Calculated properties

monoclinic (P21/c) HfO2 with Y on 6.25% of the cation sites and Nb on 6.25% of the cation sites, stress-free, one quasi-random Hf28Y2Nb2O64 cell
functional: LDA
remark: not checked against measurements
calculated Eg (counting any defect levels): 3.08 eV